According to GFN1-xTB (tight binding), B6N5P (Cm) (-2.4% biaxial strain in the (001) plane) has an average electron effective mass of 1.38 m₀.
According to r2SCAN meta-GGA, corundum-type Ta2Mg4O9 (ε_biax = +2.4% in the (11-20) plane, all other strains zero) has an average electron effective mass of 1.40 m₀.
According to DFT (PBEsol), rhombohedral VLiF3 (R-3) (+0.5% equibiaxial strain in (0001)) (remark: doubtful) has an average electron effective mass of 4.53 m₀.
According to DFT (PBE), monoclinic Al2GaN2As (P2_1) has an average electron effective mass of 0.18 m₀.
According to DFT (PBE), rhombohedral ZnMg6Se7 (R-3m) has an average electron effective mass of 0.31 m₀.
At the DFT-LDA level, orthorhombic Zr2BaCaO6 (Amm2) shows an average electron effective mass of 0.62 m₀.
According to DFT-LDA, rhombohedral HfAl2MgO6 (R32) has an average electron effective mass of 0.48 m₀.
At the SCAN level, orthorhombic AgNaKI3 (Pmm2) shows an average electron effective mass of 0.30 m₀.
At the DFT (PBE) level, a 2D form of In4Se3S (strained +2% along both in-plane axes) shows an average electron effective mass of 0.19 m₀.
At the DFT (PBE) level, AgAlO2 (P63/mmc) shows an average electron effective mass of 0.50 m₀.
According to rev-vdW-DF2, Ga4Se3S (P3m1) (-3% biaxial strain in the (0001) plane) (remark: doubtful) has an average electron effective mass of 0.38 m₀.
At the DFT (PBEsol) level, orthorhombic Al3GaInP5 (Imm2) (-2.4% equibiaxial strain in (010)) shows an average electron effective mass of 0.37 m₀.
At the r2SCAN meta-GGA level, tetragonal potassium tetrafluorogallate (I-4m2) shows an average electron effective mass of 0.66 m₀.
At the mBJ level, monoclinic GeC3O8 (C2) (+3% uniaxial deformation along [100]) shows an average electron effective mass of 1.04 m₀.
According to MS2, fluorite zirconium(IV) oxide has an average electron effective mass of 0.84 m₀.
At the DFT (PBEsol) level, SrBa2F6 (P-3m1) (+2.25% shear strain between [0001] and [11-20]) shows an average electron effective mass of 0.49 m₀.
According to DFT (PBEsol), trigonal titanium(IV) oxide (P3_221) (-2.4% equibiaxial strain in (11-20)) (remark: doubtful) has an average electron effective mass of 1.38 m₀. Measurements on unstrained TiO2 (anatase, I41/amd) find an electron mass of 1 m_e (approximate).
According to DFT (PBE), rhombohedral SnCaSc2O6 (R3) has an average electron effective mass of 0.58 m₀.
According to DFT (PBE), a 2D form of GeSb2Se2Te2 has an average electron effective mass of 0.13 m₀.
According to AM05, tetragonal Al2In3N5 (I-4m2) has an average electron effective mass of 0.09 m₀.
At the DFT (PBEsol) level, trigonal caesium bismuth bromide (P-3m1) (+1.5% uniaxial deformation along [1-100]) shows an average electron effective mass of 0.37 m₀.
According to r2SCAN meta-GGA, trigonal Sr2BaO3 (P-3m1) has an average electron effective mass of 0.54 m₀.
According to DFT (PBEsol), rhombohedral Ga2InAlO6 (R3) has an average electron effective mass of 0.25 m₀.
According to GFN1-xTB (tight binding), h-boron nitride (uniaxial ε_[1-100] = +1.5%, ε_⊥ = 0) has an average electron effective mass of 0.72 m₀.
At the r2SCAN+D3(BJ) level, orthorhombic Al3B5N8 (Amm2) (pressurized to 2 GPa) shows an average electron effective mass of 0.54 m₀.
At the DFT (PBE) level, monoclinic LuYSi2O7 (C2) shows an average electron effective mass of 0.49 m₀.
At the DFT (PBE) level, orthorhombic Sr2K5P3 (Fmmm) shows an average electron effective mass of 0.18 m₀.
At the DFT (PBE) level, trigonal Mg3CdO4 (P3m1) shows an average electron effective mass of 0.33 m₀.
At the r2SCAN meta-GGA level, trigonal Al5GaP3As3 (P3m1) (+2% equibiaxial strain in (0001)) shows an average electron effective mass of 0.18 m₀.
At the DFT (PBEsol) level, 4H-zinc monosulfide (-0.8% equibiaxial strain in (10-10)) shows an average electron effective mass of 0.17 m₀. Experiment gives unstrained ZnS (phase not stated) an electron mass of 0.27 m_e.
According to r2SCAN meta-GGA, orthorhombic BST 50/50 (Pmm2) (+0.8% uniaxial deformation along [001]) has an average electron effective mass of 0.71 m₀.
According to revPBE+D3(BJ), GaAl2BN4 (Pm) has an average electron effective mass of 0.31 m₀.